Computed values

At the DFT-PBEsol level, the band of the wag of CH2 bonded to two C (one mode per cell) at the reacting site after the step Si-H* + Si(nPr)(OMe)3 → Si-Si(nPr)(OMe)2* + MeOH on Si(100)-(2×1):H with one H bonded to each Si of every dimer (1.2 nm² cell) (remark: not checked against measurements; the product may have lower forms; rough, from few k-points) shows a total in-plane IR intensity per cell (both components added) of 5.0 km/mol.

According to rev-vdW-DF2, the band of the O-H stretch of hydrogen-bonded OH bonded to Si (the higher in wavenumber of 2 such; 2 modes per cell) on a-SiO2 with 4.1 surface OH sites per nm² (1.5 nm² cell) (remark: not checked against measurements; one small patch, and a learned potential made the glass) has an infrared intensity per cell for polarization perpendicular to the surface of 21 km/mol.